Calculated properties

[GLLB-SC] ordered W0.5Mo0.5Se2, 2D sheet (remark: doubtful): electron effective mass m* = 0.47 mₑ
[PBE] Hf2ScKO6 (space group Amm2, #38) (remark: doubtful): electron effective mass m* = 2.30 mₑ
[PBEsol] Zr2SnPbO6 (space group P4/mmm, #123) (remark: doubtful): electron effective mass m* = 0.25 mₑ
[PBE] FeBi2ScO6 (space group R3, #146) (remark: doubtful): electron effective mass m* = 3.80 mₑ
[LDA] TaCs3O8 (space group I-42m, #121): electron effective mass m* = 1.15 mₑ
[revPBE] potassium hexachloroniobate(V) (KNbCl6) (space group F-43m, #216) (remark: doubtful): electron effective mass m* = 1.60 mₑ
[PBEsol] wurtzite magnesium telluride, -1% (0001) biaxial strain: electron effective mass m* = 0.17 mₑ
[r2SCAN] Y2NAs (space group P3m1): electron effective mass m* = 0.34 mₑ
[PBE] AlGa2ScN4 (space group Pm, #6), uniaxial strain ε = -1% along [010]: electron effective mass m* = 0.27 mₑ
[LDA] NbTaY2O8 (space group C2, #5), -2.25% (100) biaxial strain (remark: doubtful): electron effective mass m* = 1.47 mₑ
[GFN1-xTB (tight binding)] h-boron nitride (space group P63/mmc, #194), uniaxial strain ε = -0.8% along [1-100]: electron effective mass m* = 0.71 mₑ
[PBE+D3(BJ)] ZrHf3S5Se3 (space group Cm, #8), +1% (100) biaxial strain: electron effective mass m* = 0.54 mₑ
[GLLB-SC] Ti2BiLiO6 (space group R3, #146), +3% (0001) biaxial strain: electron effective mass m* = 0.97 mₑ
[LDA] H2SeO4 (space group P212121): electron effective mass m* = 0.61 mₑ
[PBEsol] CdZnSSe (space group Pmm2): electron effective mass m* = 0.10 mₑ
[AM05] TaSbO5 (space group Pm): electron effective mass m* = 0.47 mₑ
[PBE] ordered ZnSe0.5Te0.5 (space group R3m, #160): electron effective mass m* = 0.08 mₑ
[mBJ] MgLaScO4 (space group I4mm): electron effective mass m* = 1.05 mₑ
[r2SCAN] MgCdSSe (space group P3m1, #156), uniaxial strain ε = +1% along [1-100]: electron effective mass m* = 0.19 mₑ
[optB88-vdW] baddeleyite titanium dioxide: electron effective mass m* = 2.00 mₑ; vs observed: TiO2 (anatase, I41/amd): electron mass 1 m_e (single crystal)
[PBE] barium indium tantalate (Ba2InTaO6) (space group P4/mmm, #123) (remark: doubtful): electron effective mass m* = 0.47 mₑ
[r2SCAN] HgCdBeSe3 (space group P3m1, #156): electron effective mass m* = 0.08 mₑ
[r2SCAN] ordered In0.25Ga0.75P (space group P3m1, #156): electron effective mass m* = 0.18 mₑ
[vdW-DF-cx] CdBe3S2Te2 (space group R3m, #160): electron effective mass m* = 0.27 mₑ